{"compound": "Ge7SiC4", "space_group": "P3m1", "system": "neutral antisite silicon on the germanium sublattice (Si(Ge)) (site 5 of 7), vs. pure elements, 36 atoms/cell", "method": "r²SCAN+SOC", "remark": "doubtful: it includes the strain energy of another functional's geometry", "energy of formation [eV]": -0.52}
{"compound": "(100)-oriented InAu2Pd surface", "space_group": "I-4m2", "system": "10.3 Å thin film", "method": "DFT (r2SCAN)", "WF [eV]": 4.65}
{"compound": "TiW2NbO8", "space_group": "Cmm2", "system": "(100) surface, 10.1 Å film", "method": "DFT (r2SCAN)", "specific surface energy [J/m^2]": 1.25}
{"compound": "In4PdSr", "space_group": "P21/m", "method": "DFT (PBEsol)", "remark": "doubtful: it relaxed to a cell whose proportions differ from the given one's by over 8%", "N(E) within ~0.4 eV of EF [states/eV per atom]": 0.386}
{"compound": "Y2CaO2", "space_group": "I4/mmm", "method": "SevenNet-0 (machine-learned potential)", "remark": "doubtful: it relaxed to a cell whose proportions differ from the given one's by over 8%", "B0 [GPa]": 45}
{"compound": "NaCl-type magnesium telluride", "method": "HSE06+BSE", "median energy of optical transitions [eV]": 4.315}
{"compound": "Cd5MgHg2Te8", "space_group": "Pm", "method": "DFT (PBEsol)", "average distance from Cd to its 4 nearest neighbors [angstrom]": 2.813, "average distance from Mg to its 4 nearest neighbors [angstrom]": 2.790}
{"compound": "MoTa5", "space_group": "P-3m1", "method": "EAM (force field)", "VRH shear modulus G [GPa]": 75.12, "aggregate Young's modulus Y (VRH) [GPa]": 200.6, "elastic constant C11 [GPa]": 312.4, "elastic constant C12 [GPa]": 154.6, "elastic constant C13 [GPa]": 142.2, "elastic constant C33 [GPa]": 321.6}